DFT results

Q: What does EAM (force field) give for CoNiCuAl2 (space group P3m1)?
A: The frequency of the lowest Γ-point optical mode (negative values denote imaginary frequencies) is 113.4 cm-1.

Q: What does MACE-MPA-0 (machine-learned potential) give for BaMg5Hg2 (space group Immm)?
A: The frequency of the lowest Γ-point optical mode (negative values denote imaginary frequencies) is 51.60 cm-1.

Q: What does r2SCAN meta-GGA give for As1 Ba1 Cd1 F1 (space group P4/nmm)?
A: The frequency of the lowest Γ-point optical mode (negative values denote imaginary frequencies) is 56.63 cm-1.

Q: What does r2SCAN meta-GGA give for Cr1 Mn8 Ta6 V1 (space group I4/mmm)?
A: The frequency of the lowest Γ-point optical mode (negative values denote imaginary frequencies) is 68.66 cm-1.

Q: What does PET-OMat-S (machine-learned potential) give for Sc2RuRhCo4C2 (space group I4/mmm)?
A: The frequency of the lowest Γ-point optical mode (negative values denote imaginary frequencies) is 109.1 cm-1.

Q: What does N12 give for Al3 Hf2 Zr2 (space group P6/mmm)?
A: The frequency of the lowest Γ-point optical mode (negative values denote imaginary frequencies) is 123.1 cm-1.

Q: What does PET-OMAD-S (machine-learned potential) give for Cd1 Hg1 Mg2 Se4 (space group I-42m)?
A: The frequency of the lowest Γ-point optical mode (negative values denote imaginary frequencies) is 28.92 cm-1.

Q: What does SevenNet-l3i5 (machine-learned potential) give for Ag1 B1 Cu1 Ga1 O4 (space group I-4)?
A: The frequency of the lowest Γ-point optical mode (negative values denote imaginary frequencies) is -42.85 cm-1.